At the HSE06 + spin-orbit coupling level, holes in the valence band of ScSb3Te6 (R-3m) shows a Seebeck coefficient S at T = 600 K and doping concentration 1e+18 cm⁻³ of 648 μV/K, a Seebeck coefficient S at T = 600 K and doping concentration 1e+19 cm⁻³ of 452 μV/K, a Seebeck coefficient S at T = 600 K and doping concentration 1e+20 cm⁻³ of 263 μV/K and a Seebeck coefficient S at T = 600 K and doping concentration 1e+21 cm⁻³ of 92 μV/K.

At the r2SCAN + spin-orbit coupling level, holes in Bi3AsS6 (Cmc21) (remark: The undoped crystal's own electrons and holes change the coefficient by 10 μV/K or more up to 10¹⁸ per cm³ at 900 K, and the second set's often at heavier doping and lower temperature too. Those values hang on the gap, and on giving electrons and holes the same relaxation time. r2SCAN usually makes a gap too narrow. HSE06 gives these bands a gap of 1.38 eV) shows a Seebeck coefficient S at T = 600 K and doping concentration 1e+18 cm⁻³ of 729 μV/K, a Seebeck coefficient S at T = 600 K and doping concentration 1e+19 cm⁻³ of 531 μV/K, a Seebeck coefficient S at T = 600 K and doping concentration 1e+20 cm⁻³ of 333 μV/K and a Seebeck coefficient S at T = 600 K and doping concentration 1e+21 cm⁻³ of 135 μV/K.

At the HSE06 + spin-orbit coupling level, holes in SrCa3S4 (Cmmm) shows a Seebeck coefficient S at T = 600 K and doping concentration 1e+18 cm⁻³ of 639 μV/K, a Seebeck coefficient S at T = 600 K and doping concentration 1e+19 cm⁻³ of 441 μV/K, a Seebeck coefficient S at T = 600 K and doping concentration 1e+20 cm⁻³ of 253 μV/K and a Seebeck coefficient S at T = 600 K and doping concentration 1e+21 cm⁻³ of 107 μV/K.

According to HSE06 + spin-orbit coupling, holes in the valence band of Sr5Bi2O2 (P4/mmm) has a Seebeck coefficient S at T = 600 K and doping concentration 1e+18 cm⁻³ of 411 μV/K, a Seebeck coefficient S at T = 600 K and doping concentration 1e+19 cm⁻³ of 231 μV/K and a Seebeck coefficient S at T = 600 K and doping concentration 1e+20 cm⁻³ of 110 μV/K.

At the r2SCAN + spin-orbit coupling level, holes in the valence band of CuSc5S8 (F-43m) (remark: The undoped crystal's own electrons and holes change the coefficient by 10 μV/K or more up to 10¹⁸ per cm³ at 900 K, and the second set's often at heavier doping and lower temperature too. Those values hang on the gap, and on giving electrons and holes the same relaxation time. r2SCAN usually makes a gap too narrow. HSE06 gives these bands a gap of 2.09 eV) shows a Seebeck coefficient S at T = 600 K and doping concentration 1e+18 cm⁻³ of 782 μV/K, a Seebeck coefficient S at T = 600 K and doping concentration 1e+19 cm⁻³ of 584 μV/K, a Seebeck coefficient S at T = 600 K and doping concentration 1e+20 cm⁻³ of 386 μV/K and a Seebeck coefficient S at T = 600 K and doping concentration 1e+21 cm⁻³ of 190 μV/K.

According to r2SCAN + spin-orbit coupling, electrons in the conduction band of Cs2Te5 (Cmcm) (remark: The undoped crystal's own electrons and holes change the coefficient by 10 μV/K or more up to 10¹⁸ per cm³ at 600 K and up to 10¹⁹ at 900 K, and the second set's often at heavier doping and lower temperature too. Those values hang on the gap, and on giving electrons and holes the same relaxation time. r2SCAN usually makes a gap too narrow. HSE06 gives these bands a gap of 0.83 eV) has a Seebeck coefficient S at T = 600 K and doping concentration 1e+18 cm⁻³ of -473 μV/K, a Seebeck coefficient S at T = 600 K and doping concentration 1e+19 cm⁻³ of -369 μV/K, a Seebeck coefficient S at T = 600 K and doping concentration 1e+20 cm⁻³ of -191 μV/K and a Seebeck coefficient S at T = 600 K and doping concentration 1e+21 cm⁻³ of -70 μV/K.

According to r2SCAN + spin-orbit coupling, holes in the valence band of Ba3CrN3 (P6_3/m) (remark: The undoped crystal's own electrons and holes change the coefficient by 10 μV/K or more up to 10²⁰ per cm³ at 300 K, up to 10²¹ at 600 K and up to 10²¹ at 900 K, and the second set's often at heavier doping and lower temperature too. Those values, of which some even have their sign reversed, hang on the overlap, and on giving electrons and holes the same relaxation time. r2SCAN can close a real gap. HSE06 gives these bands no gap) has a Seebeck coefficient S at T = 600 K and doping concentration 1e+18 cm⁻³ of -21 μV/K, a Seebeck coefficient S at T = 600 K and doping concentration 1e+19 cm⁻³ of -21 μV/K, a Seebeck coefficient S at T = 600 K and doping concentration 1e+20 cm⁻³ of -21 μV/K and a Seebeck coefficient S at T = 600 K and doping concentration 1e+21 cm⁻³ of -27 μV/K.

At the HSE06 + spin-orbit coupling level, electrons in the conduction band of CTAS (Ca3Al3TaSi2O14) shows a Seebeck coefficient S at T = 600 K and doping concentration 1e+18 cm⁻³ of -780 μV/K, a Seebeck coefficient S at T = 600 K and doping concentration 1e+19 cm⁻³ of -582 μV/K, a Seebeck coefficient S at T = 600 K and doping concentration 1e+20 cm⁻³ of -383 μV/K and a Seebeck coefficient S at T = 600 K and doping concentration 1e+21 cm⁻³ of -180 μV/K.